DFT results

Q: What does PBEsol give for Ca1 Li1 Mg1 in #74?
A: The mean atomic volume is 27.1 Å^3/atom.